Relaxed structures from a DFT study of Mo(N(CH3)2)4 adsorbed on Mo(321) precovered with 10.8 NH per nm²

They can include metastable forms and reference structures, such as a clean host or a free molecule. Learned potentials proposed many of the starting structures, and made any amorphous part.

A slab (C8H42Mo100N22), relaxed in rev-vdW-DF2 with the first 45 atoms held:
172
Lattice="13.6343 0 0 -5.9991 12.2436 0 0 0 30" pbc="T T F"
Mo 0 0 6
Mo 2.363 1.36 6
Mo 4.727 2.721 6
Mo 7.09 4.081 6
Mo 9.453 5.442 6
Mo -1.818 6.802 6
Mo 0.545 8.162 6
Mo 2.909 9.523 6
Mo 5.272 10.883 6
Mo 9.271 0.291 6.841
Mo 11.635 1.652 6.841
Mo 0.364 3.012 6.841
Mo 2.727 4.373 6.841
Mo 5.09 5.733 6.841
Mo 7.453 7.093 6.841
Mo -3.818 8.454 6.841
Mo -1.454 9.814 6.841
Mo 0.909 11.175 6.841
Mo 4.908 0.583 7.683
Mo 7.272 1.943 7.683
Mo 9.635 3.304 7.683
Mo -1.636 4.664 7.683
Mo 0.727 6.025 7.683
Mo 3.09 7.385 7.683
Mo 5.454 8.745 7.683
Mo 7.817 10.106 7.683
Mo -3.454 11.466 7.683
Mo 0.545 0.875 8.525
Mo 2.909 2.235 8.525
Mo 5.272 3.595 8.525
Mo 7.635 4.956 8.525
Mo 9.998 6.316 8.525
Mo -1.272 7.677 8.525
Mo 1.091 9.037 8.525
Mo 3.454 10.397 8.525
Mo 5.817 11.758 8.525
Mo 9.817 1.166 9.366
Mo 12.18 2.526 9.366
Mo 0.909 3.887 9.366
Mo 3.272 5.247 9.366
Mo 5.636 6.608 9.366
Mo 7.999 7.968 9.366
Mo -3.272 9.328 9.366
Mo -0.909 10.689 9.366
Mo 1.454 12.049 9.366
Mo 3.092 0.107 10.198
Mo 5.455 1.468 10.197
Mo 7.819 2.828 10.198
Mo 10.181 4.188 10.198
Mo -1.091 5.548 10.197
Mo 1.274 6.91 10.197
Mo 3.637 8.27 10.198
Mo 6 9.629 10.198
Mo -5.271 10.989 10.197
Mo 12.384 0.413 11.021
Mo 1.113 1.773 11.017
Mo 3.479 3.135 11.019
Mo 5.839 4.495 11.022
Mo 8.203 5.855 11.022
Mo -3.068 7.214 11.022
Mo -0.704 8.575 11.021
Mo 1.659 9.936 11.021
Mo 4.022 11.296 11.021
Mo 8 0.677 11.941
Mo 10.364 2.038 11.942
Mo -0.909 3.398 11.942
Mo 1.457 4.76 11.935
Mo 3.82 6.118 11.943
Mo 6.182 7.479 11.943
Mo 8.545 8.84 11.944
Mo -2.725 10.198 11.94
Mo -0.362 11.56 11.944
Mo 3.668 1.038 12.759
Mo 6.029 2.397 12.759
Mo 8.393 3.76 12.763
Mo 10.755 5.118 12.766
Mo -0.514 6.477 12.764
Mo 1.849 7.841 12.764
Mo 4.212 9.199 12.764
Mo 6.576 10.56 12.761
Mo -4.697 11.921 12.761
Mo 1.681 2.657 13.539
Mo 12.953 1.296 13.56
Mo 4.041 4.015 13.567
Mo 6.406 5.377 13.56
Mo 8.77 6.739 13.56
Mo -2.501 8.094 13.559
Mo -0.134 9.457 13.558
Mo 2.226 10.819 13.558
Mo 4.59 12.179 13.556
Mo 5.891 0.118 14.44
Mo 8.259 1.472 14.436
Mo 10.619 2.836 14.437
Mo -0.653 4.195 14.442
Mo 1.71 5.561 14.429
Mo 4.076 6.919 14.435
Mo 6.441 8.277 14.438
Mo 8.802 9.644 14.44
Mo -2.46 10.989 14.427
N 3.961 0.681 14.847
N 6.34 2.055 14.843
N -4.378 11.582 14.841
N 8.697 3.407 14.855
N 11.059 4.77 14.858
N -0.214 6.133 14.854
N 2.155 7.492 14.857
N 4.518 8.851 14.855
N 6.877 10.211 14.854
N 11.534 1.043 15.011
N 0.273 2.41 15.002
N 2.605 3.762 15.005
N 4.988 5.125 15.017
N 7.352 6.484 15.014
N 9.715 7.848 15.012
N -1.55 9.198 15.013
N 0.809 10.566 15.012
N 3.174 11.925 15.012
H 6.011 2.753 15.516
H 8.349 4.08 15.548
H -0.559 6.808 15.547
H 1.808 8.166 15.55
H 4.171 9.524 15.548
H 6.506 10.884 15.534
H 1.351 0.031 15.55
H 3.575 1.319 15.553
H 10.71 5.442 15.551
H 11.55 0.832 16.016
H 0.389 2.199 16
H 2.528 3.527 16.005
H 5.019 4.934 16.026
H 7.379 6.276 16.02
H 9.741 7.639 16.018
H -1.527 8.99 16.02
H 0.835 10.354 16.017
H 3.198 11.713 16.017
H 4.267 2.89 17.116
H -0.176 4.481 17.183
H 7.546 11.84 17.153
H 2.164 5.609 17.264
H 5.296 1.46 17.416
H -3.939 10.794 17.499
H -0.409 1.222 17.804
C 4.858 2.367 17.88
C 0.136 0.282 17.993
N 1.569 0.518 18.091
H 5.703 3.02 18.184
C 0.101 4.147 18.207
C 2.312 5.093 18.238
N 1.528 3.866 18.3
H 3.382 4.87 18.344
C -3.721 11.506 18.321
H -2.636 11.678 18.334
H -0.496 3.246 18.425
H -0.208 4.941 18.917
H 7.351 12.061 18.912
N 4.02 2.03 19.024
H 2.018 5.806 19.035
Mo 2.106 2.173 19.086
H -4.015 11.014 19.275
H 5.311 0.454 19.629
C 4.814 1.348 20.051
H 5.611 2.01 20.441
H -0.149 1.578 20.831
H 4.175 1.03 20.884
N 1.806 2.351 21.012
H 3.602 3.341 21.514
C 0.502 2.048 21.585
H -0.006 2.956 21.969
C 2.648 3.053 21.974
H 2.154 3.973 22.344
H 0.589 1.338 22.431
H 2.863 2.422 22.86

A slab (C8H42Mo100N22), relaxed in rev-vdW-DF2 with the first 45 atoms held:
172
Lattice="13.6343 0 0 -5.9991 12.2436 0 0 0 30" pbc="T T F"
Mo 0 0 6
Mo 2.363 1.36 6
Mo 4.727 2.721 6
Mo 7.09 4.081 6
Mo 9.453 5.442 6
Mo -1.818 6.802 6
Mo 0.545 8.162 6
Mo 2.909 9.523 6
Mo 5.272 10.883 6
Mo 9.271 0.291 6.841
Mo 11.635 1.652 6.841
Mo 0.364 3.012 6.841
Mo 2.727 4.373 6.841
Mo 5.09 5.733 6.841
Mo 7.453 7.093 6.841
Mo -3.818 8.454 6.841
Mo -1.454 9.814 6.841
Mo 0.909 11.175 6.841
Mo 4.908 0.583 7.683
Mo 7.272 1.943 7.683
Mo 9.635 3.304 7.683
Mo -1.636 4.664 7.683
Mo 0.727 6.025 7.683
Mo 3.09 7.385 7.683
Mo 5.454 8.745 7.683
Mo 7.817 10.106 7.683
Mo -3.454 11.466 7.683
Mo 0.545 0.875 8.525
Mo 2.909 2.235 8.525
Mo 5.272 3.595 8.525
Mo 7.635 4.956 8.525
Mo 9.998 6.316 8.525
Mo -1.272 7.677 8.525
Mo 1.091 9.037 8.525
Mo 3.454 10.397 8.525
Mo 5.817 11.758 8.525
Mo 9.817 1.166 9.366
Mo 12.18 2.526 9.366
Mo 0.909 3.887 9.366
Mo 3.272 5.247 9.366
Mo 5.636 6.608 9.366
Mo 7.999 7.968 9.366
Mo -3.272 9.328 9.366
Mo -0.909 10.689 9.366
Mo 1.454 12.049 9.366
Mo 3.091 0.107 10.198
Mo 5.455 1.468 10.198
Mo 7.818 2.827 10.198
Mo 10.181 4.188 10.198
Mo -1.09 5.548 10.198
Mo 1.273 6.909 10.198
Mo 3.637 8.269 10.198
Mo 6 9.629 10.197
Mo -5.271 10.99 10.197
Mo 12.384 0.413 11.021
Mo 1.113 1.773 11.021
Mo 3.476 3.134 11.02
Mo 5.84 4.494 11.021
Mo 8.203 5.854 11.02
Mo -3.068 7.214 11.02
Mo -0.704 8.575 11.02
Mo 1.659 9.936 11.021
Mo 4.022 11.296 11.021
Mo 8 0.677 11.943
Mo 10.363 2.038 11.942
Mo -0.908 3.398 11.943
Mo 1.454 4.758 11.941
Mo 3.818 6.119 11.941
Mo 6.182 7.479 11.941
Mo 8.545 8.839 11.941
Mo -2.725 10.2 11.939
Mo -0.362 11.56 11.941
Mo 3.666 1.039 12.763
Mo 6.03 2.397 12.764
Mo 8.393 3.758 12.764
Mo 10.756 5.119 12.764
Mo -0.515 6.478 12.763
Mo 1.849 7.84 12.763
Mo 4.211 9.199 12.762
Mo 6.577 10.559 12.762
Mo -4.696 11.92 12.765
Mo 12.952 1.296 13.56
Mo 1.681 2.657 13.558
Mo 4.045 4.019 13.553
Mo 6.407 5.377 13.558
Mo 8.77 6.739 13.556
Mo -2.501 8.097 13.553
Mo -0.136 9.456 13.557
Mo 2.226 10.818 13.557
Mo 4.589 12.179 13.558
Mo 5.898 0.114 14.435
Mo 8.258 1.475 14.439
Mo 10.62 2.837 14.437
Mo -0.652 4.197 14.438
Mo 1.71 5.561 14.435
Mo 4.074 6.917 14.438
Mo 6.439 8.277 14.435
Mo 8.797 9.64 14.443
Mo -2.467 10.996 14.43
N 6.866 10.214 14.846
N 3.977 0.685 14.854
N 6.336 2.047 14.856
N 8.698 3.408 14.856
N 11.061 4.771 14.856
N -0.211 6.131 14.856
N 2.153 7.492 14.856
N 4.518 8.85 14.855
N -4.387 11.576 14.853
N 11.532 1.044 15.012
N 0.263 2.404 15.014
N 2.627 3.771 15.003
N 4.989 5.124 15.01
N 7.354 6.484 15.011
N 9.718 7.843 15.008
N -1.557 9.202 15.008
N 0.81 10.564 15.012
N 3.172 11.924 15.012
H 1.287 0.016 15.546
H 3.635 1.363 15.544
H 5.986 2.72 15.549
H 8.351 4.081 15.549
H 10.714 5.443 15.549
H -0.559 6.803 15.55
H 1.807 8.166 15.549
H 4.172 9.525 15.547
H 6.5 10.873 15.542
H 11.548 0.838 16.018
H 0.28 2.2 16.02
H 2.661 3.58 16.01
H 5.013 4.915 16.017
H 7.381 6.278 16.018
H 9.749 7.63 16.013
H -1.537 8.982 16.012
H 0.845 10.353 16.017
H 3.197 11.714 16.018
H 8.744 9.845 17.054
H 7.409 12.015 17.143
H -2.067 11.081 17.422
H 2.224 1.628 17.496
H -0.483 11.788 17.845
H 3.559 2.732 17.952
H -0.781 10.045 18.113
C 2.553 2.363 18.247
H 1.86 3.229 18.212
C -4.809 9.931 18.162
C -1.25 11.05 18.161
C 7.56 11.984 18.242
H -3.871 9.445 18.47
H -0.077 0.775 18.617
H 7.972 9.366 18.591
N -4.813 11.328 18.57
H 6.689 11.451 18.676
N -1.76 11.319 19.499
N 2.565 1.755 19.572
Mo -3.523 12.071 19.821
H 0.092 12.086 20.236
H 4.072 3.059 20.34
C -0.689 11.342 20.489
C 3.057 2.686 20.582
H -0.192 10.354 20.553
H 2.393 3.569 20.659
H -1.093 11.586 21.482
H 3.092 2.195 21.564
N -4.087 11.654 21.636
H -3.109 9.787 21.676
H 0.699 1.122 21.844
C 0.887 0.164 22.349
H 8.853 9.752 22.315
C -3.853 10.354 22.254
H 7.566 11.851 22.41
H -3.469 10.471 23.286
H 1.207 0.38 23.387

A slab (C8H42Mo100N22), relaxed in rev-vdW-DF2 with the first 45 atoms held:
172
Lattice="13.6343 0 0 -5.9991 12.2436 0 0 0 30" pbc="T T F"
Mo 0 0 6
Mo 2.363 1.36 6
Mo 4.727 2.721 6
Mo 7.09 4.081 6
Mo 9.453 5.442 6
Mo -1.818 6.802 6
Mo 0.545 8.162 6
Mo 2.909 9.523 6
Mo 5.272 10.883 6
Mo 9.271 0.291 6.841
Mo 11.635 1.652 6.841
Mo 0.364 3.012 6.841
Mo 2.727 4.373 6.841
Mo 5.09 5.733 6.841
Mo 7.453 7.093 6.841
Mo -3.818 8.454 6.841
Mo -1.454 9.814 6.841
Mo 0.909 11.175 6.841
Mo 4.908 0.583 7.683
Mo 7.272 1.943 7.683
Mo 9.635 3.304 7.683
Mo -1.636 4.664 7.683
Mo 0.727 6.025 7.683
Mo 3.09 7.385 7.683
Mo 5.454 8.745 7.683
Mo 7.817 10.106 7.683
Mo -3.454 11.466 7.683
Mo 0.545 0.875 8.525
Mo 2.909 2.235 8.525
Mo 5.272 3.595 8.525
Mo 7.635 4.956 8.525
Mo 9.998 6.316 8.525
Mo -1.272 7.677 8.525
Mo 1.091 9.037 8.525
Mo 3.454 10.397 8.525
Mo 5.817 11.758 8.525
Mo 9.817 1.166 9.366
Mo 12.18 2.526 9.366
Mo 0.909 3.887 9.366
Mo 3.272 5.247 9.366
Mo 5.636 6.608 9.366
Mo 7.999 7.968 9.366
Mo -3.272 9.328 9.366
Mo -0.909 10.689 9.366
Mo 1.454 12.049 9.366
Mo 3.091 0.107 10.198
Mo 5.455 1.467 10.197
Mo 7.819 2.828 10.197
Mo 10.182 4.189 10.198
Mo -1.09 5.548 10.198
Mo 1.274 6.91 10.198
Mo 3.636 8.269 10.198
Mo 5.999 9.631 10.198
Mo -5.271 10.99 10.198
Mo 12.383 0.413 11.022
Mo 1.113 1.773 11.021
Mo 3.476 3.133 11.02
Mo 5.84 4.494 11.019
Mo 8.205 5.856 11.02
Mo -3.069 7.215 11.021
Mo -0.704 8.576 11.021
Mo 1.659 9.936 11.022
Mo 4.021 11.296 11.022
Mo 8 0.677 11.943
Mo 10.364 2.037 11.943
Mo -0.909 3.398 11.942
Mo 1.455 4.758 11.94
Mo 3.818 6.118 11.941
Mo 6.181 7.481 11.936
Mo 8.544 8.839 11.943
Mo -2.726 10.2 11.941
Mo -0.362 11.56 11.943
Mo 3.667 1.036 12.76
Mo 6.029 2.396 12.761
Mo 8.393 3.757 12.758
Mo 10.757 5.119 12.763
Mo -0.515 6.479 12.763
Mo 1.85 7.84 12.767
Mo 4.212 9.198 12.767
Mo 6.573 10.562 12.765
Mo -4.696 11.92 12.763
Mo 6.409 5.379 13.544
Mo 12.951 1.296 13.558
Mo 1.681 2.656 13.554
Mo 4.046 4.016 13.557
Mo 8.768 6.738 13.565
Mo -2.5 8.098 13.553
Mo -0.137 9.46 13.558
Mo 2.225 10.82 13.559
Mo 4.588 12.179 13.56
Mo 5.891 0.121 14.442
Mo 8.254 1.476 14.439
Mo 10.616 2.837 14.44
Mo -0.649 4.193 14.437
Mo 1.712 5.555 14.432
Mo 4.079 6.912 14.441
Mo 6.441 8.281 14.427
Mo 8.803 9.64 14.436
Mo -2.468 10.997 14.436
N 8.692 3.411 14.849
N 3.965 0.686 14.852
N 6.332 2.058 14.854
N 11.065 4.771 14.852
N -0.209 6.127 14.855
N 2.155 7.487 14.857
N 4.52 8.846 14.861
N 6.883 10.211 14.86
N -4.39 11.572 14.854
N 11.533 1.045 15.012
N 0.265 2.401 15.011
N 2.625 3.764 15.007
N 5.003 5.121 15.005
N 7.335 6.488 15.005
N 9.721 7.848 15.01
N -1.555 9.204 15.011
N 0.807 10.568 15.012
N 3.171 11.926 15.014
H 1.264 0.002 15.548
H 3.594 1.36 15.53
H 5.992 2.749 15.534
H 8.328 4.098 15.518
H 10.731 5.455 15.54
H -0.555 6.801 15.548
H 4.17 9.525 15.547
H 1.807 8.16 15.55
H 6.536 10.884 15.553
H 11.559 0.835 16.017
H 0.29 2.191 16.017
H 2.64 3.547 16.01
H 5.115 4.903 16.005
H 7.265 6.295 16.021
H 9.776 7.658 16.018
H -1.529 8.993 16.016
H 0.833 10.357 16.018
H 3.197 11.713 16.02
H 9.297 5.819 17.101
H 4.265 2.241 17.298
H 3.702 5.827 17.317
H 3.943 7.591 17.444
H 6.862 1.914 17.604
H 8.287 8.01 17.619
H 8.51 4.334 17.663
C 8.723 5.378 17.94
C 3.684 6.674 18.014
H 3.534 3.648 18.136
C 4.29 2.855 18.219
N 7.493 6.123 18.165
N 5.608 3.441 18.411
H 2.645 6.794 18.383
C 7.78 7.519 18.474
C 6.637 2.413 18.567
H 6.848 8.072 18.657
H 9.392 5.378 18.828
H 7.581 2.857 18.931
H 4.012 2.19 19.062
N 4.611 6.454 19.117
Mo 6.047 5.172 19.179
H 6.33 1.639 19.297
H 8.437 7.632 19.363
H 4.648 8.513 19.655
C 4.479 7.52 20.115
H 3.462 7.531 20.55
H 5.208 7.385 20.925
H 8.156 4.474 21.128
N 6.089 4.87 21.113
H 4.01 5.058 21.43
C 7.293 4.445 21.81
C 4.917 4.77 21.978
H 7.198 3.418 22.218
H 4.78 3.737 22.353
H 7.521 5.115 22.663
H 5.013 5.427 22.866

A slab (C8H42Mo100N22), relaxed in rev-vdW-DF2 with the first 45 atoms held:
172
Lattice="13.6343 0 0 -5.9991 12.2436 0 0 0 30" pbc="T T F"
Mo 0 0 6
Mo 2.363 1.36 6
Mo 4.727 2.721 6
Mo 7.09 4.081 6
Mo 9.453 5.442 6
Mo -1.818 6.802 6
Mo 0.545 8.162 6
Mo 2.909 9.523 6
Mo 5.272 10.883 6
Mo 9.271 0.291 6.841
Mo 11.635 1.652 6.841
Mo 0.364 3.012 6.841
Mo 2.727 4.373 6.841
Mo 5.09 5.733 6.841
Mo 7.453 7.093 6.841
Mo -3.818 8.454 6.841
Mo -1.454 9.814 6.841
Mo 0.909 11.175 6.841
Mo 4.908 0.583 7.683
Mo 7.272 1.943 7.683
Mo 9.635 3.304 7.683
Mo -1.636 4.664 7.683
Mo 0.727 6.025 7.683
Mo 3.09 7.385 7.683
Mo 5.454 8.745 7.683
Mo 7.817 10.106 7.683
Mo -3.454 11.466 7.683
Mo 0.545 0.875 8.525
Mo 2.909 2.235 8.525
Mo 5.272 3.595 8.525
Mo 7.635 4.956 8.525
Mo 9.998 6.316 8.525
Mo -1.272 7.677 8.525
Mo 1.091 9.037 8.525
Mo 3.454 10.397 8.525
Mo 5.817 11.758 8.525
Mo 9.817 1.166 9.366
Mo 12.18 2.526 9.366
Mo 0.909 3.887 9.366
Mo 3.272 5.247 9.366
Mo 5.636 6.608 9.366
Mo 7.999 7.968 9.366
Mo -3.272 9.328 9.366
Mo -0.909 10.689 9.366
Mo 1.454 12.049 9.366
Mo 3.091 0.107 10.199
Mo 5.454 1.467 10.198
Mo 7.818 2.827 10.198
Mo 10.181 4.188 10.198
Mo -1.09 5.548 10.198
Mo 1.273 6.909 10.197
Mo 3.637 8.27 10.197
Mo 6 9.63 10.198
Mo -5.271 10.99 10.199
Mo 12.384 0.413 11.022
Mo 1.113 1.773 11.021
Mo 3.477 3.134 11.022
Mo 5.839 4.493 11.019
Mo 8.204 5.854 11.02
Mo -3.067 7.215 11.021
Mo -0.705 8.575 11.02
Mo 1.658 9.937 11.02
Mo 4.022 11.296 11.021
Mo 7.999 0.677 11.943
Mo 10.363 2.037 11.942
Mo -0.908 3.398 11.942
Mo 1.455 4.758 11.942
Mo 3.819 6.119 11.941
Mo 6.182 7.48 11.938
Mo 8.546 8.839 11.942
Mo -2.726 10.2 11.943
Mo -0.363 11.56 11.941
Mo 3.667 1.037 12.765
Mo 6.03 2.398 12.765
Mo 8.394 3.756 12.764
Mo 10.757 5.118 12.764
Mo -0.515 6.478 12.763
Mo 1.847 7.839 12.756
Mo 4.212 9.2 12.762
Mo 6.575 10.56 12.765
Mo -4.696 11.92 12.765
Mo 6.409 5.376 13.549
Mo 12.952 1.296 13.558
Mo 1.681 2.657 13.556
Mo 4.044 4.016 13.558
Mo 8.773 6.736 13.555
Mo -2.5 8.098 13.558
Mo -0.139 9.459 13.555
Mo 2.226 10.819 13.559
Mo 4.589 12.179 13.558
Mo 5.893 0.117 14.436
Mo 8.256 1.475 14.439
Mo 10.621 2.835 14.438
Mo -0.65 4.196 14.438
Mo 1.712 5.556 14.437
Mo 4.076 6.914 14.436
Mo 6.441 8.274 14.43
Mo 8.804 9.637 14.437
Mo -2.468 10.998 14.439
N 2.155 7.493 14.842
N 3.971 0.688 14.857
N 6.334 2.05 14.857
N 8.699 3.408 14.856
N 11.062 4.768 14.856
N -0.21 6.13 14.856
N 4.52 8.85 14.85
N 6.882 10.206 14.858
N -4.391 11.57 14.857
N 11.534 1.042 15.012
N 0.264 2.403 15.011
N 2.625 3.763 15.012
N 4.997 5.127 15.006
N 7.354 6.48 15.005
N 9.716 7.843 15.012
N -1.554 9.204 15.012
N 0.805 10.565 15.01
N 3.173 11.924 15.013
H 8.352 4.082 15.548
H 10.715 5.441 15.549
H -0.566 6.803 15.544
H 1.803 8.184 15.513
H 4.184 9.534 15.538
H 6.531 10.878 15.55
H 1.261 -0.001 15.55
H 3.626 1.361 15.551
H 5.987 2.72 15.552
H 11.559 0.833 16.018
H 0.29 2.195 16.018
H 2.642 3.541 16.015
H 5.046 4.911 16.008
H 7.375 6.265 16.01
H 9.741 7.633 16.017
H -1.526 8.996 16.018
H 0.814 10.365 16.017
H 3.199 11.72 16.02
H 2.531 9.351 17.149
H 1.153 7.156 17.343
H 5.353 8.093 17.466
H 3.486 5.281 17.663
H 6.992 7.543 17.927
H 4.82 4.148 18.073
H 6.541 9.255 18.124
C 6.156 8.218 18.207
C 2.617 9.295 18.254
C 3.854 4.574 18.421
C 1.322 7.26 18.433
H 3.136 3.729 18.482
H 3.563 9.779 18.54
N 2.601 7.91 18.705
H 1.779 9.882 18.682
H 1.308 6.25 18.868
H 0.473 7.835 18.856
N 5.667 7.942 19.554
N 3.985 5.236 19.712
Mo 3.921 7.171 19.922
H 7.555 7.262 20.282
H 5.51 3.922 20.427
C 6.748 7.979 20.532
H 7.208 8.986 20.572
C 4.525 4.335 20.724
H 3.846 3.476 20.89
H 6.366 7.737 21.534
H 4.645 4.865 21.68
N 3.411 7.605 21.75
H 4.395 9.47 21.767
H 2.205 5.893 21.994
C 3.658 8.908 22.358
H 2.733 9.513 22.431
C 2.403 6.854 22.489
H 1.447 7.41 22.568
H 4.056 8.793 23.386
H 2.746 6.646 23.522

A slab (C8H42Mo100N22), relaxed in rev-vdW-DF2 with the first 45 atoms held:
172
Lattice="13.6343 0 0 -5.9991 12.2436 0 0 0 30" pbc="T T F"
Mo 0 0 6
Mo 2.363 1.36 6
Mo 4.727 2.721 6
Mo 7.09 4.081 6
Mo 9.453 5.442 6
Mo -1.818 6.802 6
Mo 0.545 8.162 6
Mo 2.909 9.523 6
Mo 5.272 10.883 6
Mo 9.271 0.291 6.841
Mo 11.635 1.652 6.841
Mo 0.364 3.012 6.841
Mo 2.727 4.373 6.841
Mo 5.09 5.733 6.841
Mo 7.453 7.093 6.841
Mo -3.818 8.454 6.841
Mo -1.454 9.814 6.841
Mo 0.909 11.175 6.841
Mo 4.908 0.583 7.683
Mo 7.272 1.943 7.683
Mo 9.635 3.304 7.683
Mo -1.636 4.664 7.683
Mo 0.727 6.025 7.683
Mo 3.09 7.385 7.683
Mo 5.454 8.745 7.683
Mo 7.817 10.106 7.683
Mo -3.454 11.466 7.683
Mo 0.545 0.875 8.525
Mo 2.909 2.235 8.525
Mo 5.272 3.595 8.525
Mo 7.635 4.956 8.525
Mo 9.998 6.316 8.525
Mo -1.272 7.677 8.525
Mo 1.091 9.037 8.525
Mo 3.454 10.397 8.525
Mo 5.817 11.758 8.525
Mo 9.817 1.166 9.366
Mo 12.18 2.526 9.366
Mo 0.909 3.887 9.366
Mo 3.272 5.247 9.366
Mo 5.636 6.608 9.366
Mo 7.999 7.968 9.366
Mo -3.272 9.328 9.366
Mo -0.909 10.689 9.366
Mo 1.454 12.049 9.366
Mo 3.067 0.096 10.212
Mo 5.447 1.463 10.224
Mo 7.804 2.817 10.184
Mo 10.148 4.166 10.2
Mo -1.096 5.521 10.189
Mo 1.266 6.888 10.191
Mo 3.623 8.254 10.203
Mo 6 9.611 10.165
Mo -5.285 10.974 10.197
Mo 12.372 0.405 11.005
Mo 1.113 1.756 11.041
Mo -3.109 7.16 11.007
Mo 1.611 9.9 11.047
Mo 3.959 11.285 10.997
Mo 3.486 3.135 11.072
Mo 5.859 4.489 11.092
Mo 8.162 5.833 11.119
Mo -0.743 8.532 11.059
Mo 7.963 0.657 11.922
Mo 10.313 2.051 11.9
Mo -0.934 3.42 11.903
Mo 1.458 4.793 11.922
Mo 3.858 6.141 11.912
Mo 6.173 7.498 11.884
Mo 8.523 8.846 11.905
Mo -2.776 10.204 11.897
Mo -0.403 11.535 11.928
Mo 6.448 10.595 12.627
Mo 6.143 2.349 12.749
Mo 4.301 9.191 12.681
Mo 3.684 1.01 12.773
Mo 8.353 3.667 12.817
Mo 10.752 5.047 12.797
Mo -0.46 6.454 12.785
Mo 1.887 7.845 12.767
Mo -4.766 11.801 12.843
Mo 12.845 1.413 13.519
Mo 4.059 3.971 13.547
Mo -2.702 7.844 13.46
Mo 4.524 12.215 13.512
Mo 1.594 2.635 13.573
Mo 8.513 6.679 13.639
Mo -0.406 9.409 13.632
Mo 2.123 10.755 13.586
Mo 6.247 5.412 13.979
N 4.775 2.044 14.234
N 2.986 8.814 14.235
N 2.308 0.65 14.302
N 9.329 4.79 14.279
N -1.847 6.094 14.277
N 0.545 7.484 14.268
N 7.651 10.659 14.322
Mo 1.839 5.469 14.408
Mo 4.307 7.048 14.377
Mo 6.814 8.566 14.408
Mo -4.228 9.531 14.528
Mo -2.436 11.16 14.541
Mo 5.949 0.058 14.558
Mo 10.632 2.775 14.594
Mo -0.624 4.18 14.569
Mo 8.334 1.313 14.671
N 11.551 0.958 14.995
N 0.232 2.375 15.047
N 2.653 3.716 15.01
N -2.067 9.114 15.032
N 3.229 11.74 15.011
N 0.716 10.444 15.057
H 7.336 11.228 15.116
H 4.601 2.005 15.247
H 2.696 8.929 15.208
H 2.209 0.853 15.308
H 9.481 4.736 15.296
H -1.906 6.106 15.306
H 0.46 7.368 15.29
N 0.541 5.167 15.899
H 11.665 0.725 15.987
N 6.981 0.964 16.006
H 0.304 2.037 16.015
N 9.379 2.217 16.026
H 2.607 3.358 15.973
N 11.66 3.76 15.969
H -1.836 8.809 15.988
H 0.837 10.195 16.048
H 3.361 11.511 16.002
N -1.488 11.909 16.021
H 4.278 4.192 16.231
N 6.286 4.817 16.171
Mo 6.277 6.975 16.323
H 5.329 10.647 16.26
H 8.393 4.684 16.493
H 8.905 8.587 16.539
N 6.854 9.177 16.522
H 4.103 9.36 16.469
H 5.465 2.921 16.618
H 7.493 3.155 16.554
N 4.102 7.247 16.608
C 5.215 3.991 16.737
H 9.778 6.552 16.702
H -5.018 10.388 16.651
C 7.466 4.218 16.803
H 0.744 4.766 16.826
C 8.243 9.378 16.95
H 6.894 0.956 17.029
H 9.379 2.311 17.049
H 11.69 3.736 16.995
C 6.125 10.378 16.967
H 6.806 11.25 17.024
H -1.392 11.895 17.04
H 3.34 5.308 17.11
C 3.708 8.572 17.106
H 2.601 8.658 17.142
C 3.359 6.322 17.492
H 2.31 6.658 17.572
N 7.881 6.768 17.551
C 9.29 6.541 17.691
H 5.116 4.175 17.827
H 7.396 4.31 17.906
H 8.385 9.339 18.049
H 5.697 10.261 17.981
H 4.062 8.738 18.143
H 9.523 5.567 18.175
H 9.775 7.325 18.316
H 3.786 6.311 18.517
H 6.097 7.085 18.639
C 7.189 6.9 18.805
H 7.247 5.986 19.436
H 7.55 7.76 19.412
